DFT results

α-cristobalite SiO2(101) with 4.9 Q3 silanols (single Si-OH) per nm², reaction O-Hf(NEt2)3* + H → O-Hf(NEt2)2* + HNEt2 (ligand's removal by a hydrogen atom; following O-H* + Hf(NEt2)4 → O-Hf(NEt2)3* + HNEt2; the grafted Hf is bonded to one O and one OH of the surface), A = 1.63 nm² per surface cell / HSE06-D3(BJ)//r2SCAN+rVV10 (remark: not checked against measurements; the surface has already gained unpaired spins) / binding energy before reaction (negative if bound) -0.36 eV